DFT results

formula & system & method & remark & result \\
\hline
gallium zinc oxide (amorphous, 1 Ga per 2 Zn) & O atom (neighbours Ga at 1.83 Å (which has 4 O), Ga at 1.83 Å (4 O), Zn at 2.00 Å (5 O)), defect-free, melt-quenched sample 4 & r²SCAN ΔSCF & not checked against measurements; a learned potential made the glass & O 1s BE shift vs. mean O BE of the defect-free film 0.14 eV \\
Ru(0001) with 1 ML of H in fcc sites & O atom (bonded to C and Si; one of 3 alike) of intact adsorbed (3-aminopropyl)triethoxysilane, adsorbed at an areal density of 0.63/nm² & RPBE ΔSCF on r²SCAN+rVV10 geometries & not checked against measurements; at best metastable, as a reacted form is lower; the hole is probably overscreened in this small cell & core-level O 1s binding-energy shift (relative to O bonded to C and Si in gaseous APTES, after adding the adsorbate-free surface's work function) 0.39 eV \\